Simulation summary

* LaAg2 [Imma, no. 74], r2SCAN structure, axes a < b < c: LAK + Boltzmann transport with a constant relaxation time (remark: the same calculation in r2SCAN missed its lab check on Hall coefficients for a constant mean free path; a component's sign depends on the scattering that is assumed) initial slope dρ_H/dB of the ordinary Hall resistivity for B ∥ a at 295 K (negative if electron-like) -3.00 ×10⁻¹⁰ m³/C, initial slope dρ_H/dB of the ordinary Hall resistivity for B ∥ b at 295 K (negative if electron-like) 0.293 ×10⁻¹⁰ m³/C, initial slope dρ_H/dB of the ordinary Hall resistivity at 295 K for B ∥ c (negative if electron-like) 0.272 ×10⁻¹⁰ m³/C, low-field ordinary Hall constant at 295 K, averaged over field directions (positive if hole-like) -0.810 ×10⁻¹⁰ m³/C
* β-Si3N4 [P63/m, no. 176], migration of the indium interstitial, path: the lowest for long-range travel along one line, charge +1: r2SCAN meta-GGA (remark: not checked against measurements) ΔP_min, lowest principal value of the transition-state elastic dipole tensor less the orientational average of the ground-state one (P > 0 for expansion) -0.4 eV, ΔP2 (ΔP1 ≤ ΔP2 ≤ ΔP3), principal values of the saddle-point elastic dipole minus the orientation-averaged ground-state dipole, positive = expansive 0.2 eV, ΔP_max, largest principal elastic dipole of the transition state after subtracting the orientation-averaged ground-state dipole (positive for dilatation of the crystal) 0.2 eV